Fe3Co5 (Pmm2) by PET-OMat-S (machine-learned potential) => bulk modulus 278 GPa
FeCo3B2 (Fmm2) by SevenNet-l3i5 (machine-learned potential) => bulk modulus 240 GPa
CdSnSb2 (R3m) by SevenNet-l3i5 (machine-learned potential) => bulk modulus 35 GPa
CdZnTe2 (P3m1) by PET-OMat-S (machine-learned potential) => bulk modulus 37 GPa